Simulation summary

NH2/NH-terminated amorphous Si3N4 (4.3 NH2/nm², 4.3 NH/nm²), reaction [C2H3O2]* + HfCpCl3 → Cl* + [C2H3O2]Hf(C5H5)Cl2 (HfCpCl3 = trichloro(cyclopentadienyl)hafnium) at a full inhibitor layer of acetic acid (bound by AcOH + NH2* → C2H3O2* + NH3; 4.3 per nm²), surface cell area 1.16 nm², p = 10 Pa; transition-state theory on rev-vdW-DF2//r2SCAN+rVV10 (remark: not checked against measurements; from a constrained structure, not a true saddle; its edge-sharing tetrahedra may be unusually reactive; one patch of a glass that a learned potential made; the slab has a lower form; the true top may be higher; with estimated vibrations); Arrhenius activation energy of the surface reaction starting from the adsorbed state at 250 °C: 1.24 eV; log k (base 10, k in s⁻¹) for the surface reaction from the adsorbed state at 250 °C: 1.2; log10 of the probability of reaction per gas-surface collision at 250 °C: -12.9
bare tungsten(110), reaction HfCp(NMe2)3 → C11H22HfN3* + H* (by C-H scission; HfCp(NMe2)3 = (cyclopentadienyl)tris(dimethylamido)hafnium) at a full inhibitor layer of 1,2,4-triazole (bound by triazole → C2H3N3*; 2.7 per nm²), less one molecule per cell,, surface cell area 1.48 nm², p = 10 Pa; transition-state theory on optB88-vdW//r2SCAN+rVV10 (remark: not checked against measurements; with estimated vibrations); Arrhenius activation energy of the surface reaction starting from the adsorbed state at 250 °C: 0.49 eV; log k (base 10, k in s⁻¹) for the surface reaction from the adsorbed state at 250 °C: 8.4; log10(k_−1/s⁻¹) for the reverse step at 250 °C: 0.8; log10 of the probability of reaction per gas-surface collision at 250 °C: 0.0
a-SiO2 (4.1 OH/nm²), reaction O-H* + SiMe3Cl → O-SiMe3* + HCl (SiMe3Cl = chlorotrimethylsilane), surface cell area 1.45 nm², p = 10 Pa; transition-state theory on HSE06-D3(BJ)//r2SCAN+rVV10 (remark: r2SCAN+rVV10 missed its lab check on sticking probabilities; one patch of a glass that a learned potential made; the slab has a lower form); Arrhenius activation energy of the surface reaction starting from the adsorbed state at 250 °C: 1.53 eV; log k (base 10, k in s⁻¹) for the surface reaction from the adsorbed state at 250 °C: -3.4; log10(k_−1/s⁻¹) for the reverse step at 250 °C: -1.2; log10 of the probability of reaction per gas-surface collision at 250 °C: -11.3
bare ruthenium(0001), reaction [C2H3O2]* + Ru(C6H6)(chd) → [C2H3O2]Ru(C6H6)* + chd (Ru(C6H6)(chd) = (benzene)(1,3-cyclohexadiene)ruthenium) at a full inhibitor layer of acetic acid (bound by AcOH → C2H3O2* + ½ H2; 7.6 per nm²), surface cell area 1.57 nm², p = 10 Pa; transition-state theory on r2SCAN+rVV10 (remark: not checked against measurements; from a constrained structure, not a true saddle; the true top may be higher; with estimated vibrations); Arrhenius activation energy of the surface reaction starting from the adsorbed state at 250 °C: 2.92 eV; log₁₀ of the Arrhenius prefactor for the surface reaction starting from the adsorbed state, in s⁻¹, at 250 °C: 12.9; log k (base 10, k in s⁻¹) for the surface reaction from the adsorbed state at 250 °C: -15.2; log10 of the probability of reaction per gas-surface collision at 250 °C: -30.6